Simulation summary

Calculations on a free-standing ZrO2 slab (parent phase: monoclinic P21/c, orientation: (-111), cation layers: 3) (with 4 × (O replaced by 2 F) on each face per 44 Å² cell) with r2SCAN+rVV10 (remark: not checked against measurements) yield a diagonal component of the surface stress tensor along the 6.76 Å cell edge (tension positive) of -0.28 N/m.